Computed values

Br8H2KSb in P-1; DFT (r2SCAN); r2SCAN gap without the coupling 1.24 eV
CdGe2K4Zn in C2/m; DFT (r2SCAN); r2SCAN gap without the coupling 0.37 eV